First-principles data

planar-constrained hexagonal h-AlN doped with Si on 6.25% of cation sites and charge-balanced by 2.08% cation vacancies, clamped to the wurtzite phase's (0001) plane at -2% biaxial strain, one quasi-random Al44Si3N48 cell
functional: HSE06 on r2SCAN+rVV10 geometries
remark: not checked against measurements
highest filled level relative to the wurtzite film's (aligned at the anions): -0.04 eV
lowest empty level relative to the wurtzite film's (aligned at the anions): 0.54 eV

(Ca, Ti) co-doped layered hexagonal AlN with 16.7% Ca and 16.7% Ti on the cation sites, layers held flat, clamped to the wurtzite phase's (0001) plane at +3% biaxial strain, one quasi-random Al32Ca8Ti8N48 cell
functional: HSE06 on r2SCAN+rVV10 geometries
remark: not checked against measurements
highest filled level relative to the wurtzite film's (aligned at the anions): 0.44 eV
lowest empty level relative to the wurtzite film's (aligned at the anions): -0.57 eV

(Zn, Si) co-doped layered hexagonal AlN with 16.7% Zn and 16.7% Si on the cation sites, layers held flat, clamped to the wurtzite phase's (0001) plane at -3% biaxial strain, one quasi-random Al32Zn8Si8N48 cell
functional: HSE06 on r2SCAN+rVV10 geometries
remark: not checked against measurements
highest filled level relative to the wurtzite film's (aligned at the anions): -0.03 eV
lowest empty level relative to the wurtzite film's (aligned at the anions): -0.65 eV